Task: estimate the MACE-MPA-0 (machine-learned potential) result for a neutral H interstitial in TiHf5C5N (space group P2/m) (24-atom cell, from the pure elements).
Answer: E_f 0.76 eV

Q: What does hybrid DFT (HSE06) give for BaZn2AlSn(1 0 0) surface (space group No. 107) (4.6 Å thick layer)?
A: The vacuum work function is 3.44 eV.

Task: estimate the PET-OMat-S (machine-learned potential) result for MgGa12 (space group Im-3) (remark: without LO-TO splitting).
Answer: highest optical phonon frequency at Γ 215 cm-1

Task: estimate the r2SCAN+rVV10 result for chalcopyrite copper indium selenide (space group No. 122).
Answer: computed HOMO-LUMO gap 0.039 eV

Task: estimate the hybrid DFT (HSE06) result for a neutral silicon-on-platinum antisite defect (Si(Pt)) in Nb2PtSi2 (space group No. 127) (vs. pure elements, 30 atoms/cell) (remark: doubtful: it includes the strain energy of another functional's geometry).
Answer: E_f 2.54 eV

Task: estimate the WC result for LaCu4AsP2 (space group No. 129).
Answer: density of states within about 0.4 eV of the Fermi energy 0.182 states/eV per atom

Q: What does DFT (r2SCAN) give for Co2Pt2Cu5 (space group No. 44)?
A: The enthalpy of formation is -0.03 eV/atom.

Task: estimate the r2SCAN+rVV10 result for platinum at a substitutional site (Pt(Fe)) in austenite (elemental iron) (1 in every 27 substituted).
Answer: ΔE_sub -0.83 eV

Task: estimate the DFT (r2SCAN) result for Si2SO3 (space group No. 5).
Answer: Voigt–Reuss–Hill shear modulus 31.73 GPa, E_VRH 71.56 GPa, mixing energy relative to SiS2 and SiO2 in the I-42d structure 60.69 meV per atom, VRH Poisson's ratio 0.128, polycrystalline longitudinal sound velocity 5.722 km s⁻¹ and isotropic aggregate VS 3.738 km s⁻¹

Q: What does hybrid DFT (HSE06) give for Au4In(1 0 0) surface (space group No. 87) (6.6 Å thick layer)?
A: The vacuum work function is 4.62 eV.

Task: estimate the TM result for gold(10-10) surface (space group No. 225) (11.1 Å thick layer) (remark: doubtful: it includes the strain energy of another functional's geometry).
Answer: surface energy γ 1.36 J/m²
In experiments on Au (Fm-3m), the mean surface energy is 1.4 J/m² (solid-vapor).

Q: What does AM05 give for BaSrCa2Zn2N4 (space group Amm2)?
A: The me* is 0.36 m_0.

Q: What does hybrid DFT (HSE06) give for a neutral Br vacancy in Cs2InCrBr6 (space group Fm-3m) (30-atom cell) (remark: not the ground state)?
A: The computed max. energy gap near EF is 1.603 eV, the computed HOMO-LUMO gap is 1.603 eV, the total spin moment per cell is 10 μB and the largest atomic spin magnetic moment is 3.695 μB.

Q: What does HSEsol give for bromine substituting for chlorine (Br(Cl)) (site 2 of 2) in Ti2HgCl4 (space group No. 12) (doped with 6.25% bromine) (remark: doubtful: the cells may differ in a second way, such as a distortion that only some of them made, so their differences needn't come from the stated change)?
A: The computed max. energy gap near EF is 0.884 eV and the computed HOMO-LUMO gap is 0.884 eV.

Task: estimate the hybrid DFT (HSE06) result for SrRuFeGe2(1 0 0) surface (space group No. 119) (8.2 Å thick layer).
Answer: density of states within about 0.2 eV of the Fermi energy 0.343 states/eV per atom, spin polarisation in the vicinity of the Fermi level 4.43 % and largest atomic spin magnetic moment 3.016 μB

Task: estimate the DFT (r2SCAN) result for Co3Ga2SnGe (space group No. 15).
Answer: avg. distance from Ge to its 12 NNs 2.700 Å and avg. distance from Sn to its 12 NNs 2.743 Å

Task: estimate the PET-MAD-S 1.6 (machine-learned potential) result for LiGe2As3 (space group No. 44).
Answer: Voigt–Reuss–Hill shear modulus 24.05 GPa, E_VRH 61.78 GPa, VRH Poisson's ratio 0.284, polycrystalline longitudinal sound velocity 4.204 km s⁻¹, isotropic aggregate VS 2.308 km s⁻¹ and θD^el 268.9 K

Task: estimate the DFT (r2SCAN) result for Ti substituting for Ta (site 1 of 2) in Ta4AlB10 (space group P6/mmm) (25% Ti).
Answer: density of states within about 0.4 eV of the Fermi energy 0.199 states/eV per atom

Q: What does DFT (PBEsol) give for La2CuSi2 (space group No. 12)?
A: The mean atomic volume is 21.8 Å³/atom.

Q: What does mBEEF give for TiPd4(0 0 1) surface (space group No. 87) (3.8 Å thick layer) (remark: doubtful: it includes the strain energy of another functional's geometry)?
A: The surface energy γ is 1.58 J/m².

Q: What does rVV10 give for a sheet of TiMoSe4 (space group Cm) (3 layers)?
A: The computed band gap is 0.00 eV.

Q: What does DFT (r2SCAN) give for tin substituting for platinum (Sn(Pt)) in A15 V3Pt (1 in every 8 substituted)?
A: The lattice constant a is 4.801 Å, the mean distance between the dopant and its 12 nearest neighbours is 2.723 Å and the ΔV_atom/V_atom is 1.117 %.

Task: estimate the r2SCAN+rVV10 result for Hf3Zr3FeSn2 (space group No. 189).
Answer: enthalpy of formation -0.33 eV/atom

Q: What does HSEsol give for HfTiCu(1 0 0) surface (space group No. 129) (7.6 Å thick layer)?
A: The density of states within about 0.2 eV of the Fermi energy is 0.584 states/eV per atom.